First-principles data

* CrFeTe2 (P-3m1), (11-20) surface, 6.0 Å film: SevenNet-0 (machine-learned potential) specific surface energy 0.51 J m-2
* Nb2AlC MAX phase (11-20), thickness t = 7.7 Å: PBEsol specific surface energy 2.91 J m-2
* fluorite-type Al2Cu (Fm-3m), (110) surface, 4.1 Å film: r2SCAN specific surface energy 1.39 J m-2
* CoNiAlAs (010) (Pmc21), thickness t = 17.1 Å: MACE-MPA-0 (machine-learned potential) specific surface energy 1.77 J m-2